Simulation summary

formula & system & method & remark & lower bound on the transition state's imaginary frequency [cm-1] \\
\hline
α-cristobalite SiO2(101) with 4.9 single silanols per nm² & etch step (*O)3Hf(OH) + HF(g) → (*O)3HfF + H2O(g) (HF replacing OH; Hf in place of the reacting Si atom), 1.63 nm² cell & r2SCAN+rVV10 & the saddle covers only a later part of the step; so low a frequency is only rough & 85 \\